Computed values

Within PET-MAD-S 1.6 (machine-learned potential), BaAl2AgGe [I4mm] is found to have a formation energy from the elements of -0.43 eV/atom.
Within DFT-r2SCAN, RuAgO4 [I-4] (remark: doubtful: it relaxed to a cell whose proportions differ from the given one's by over 8%; without LO-TO splitting) is found to have a highest Γ-point phonon frequency of 820 cm^-1.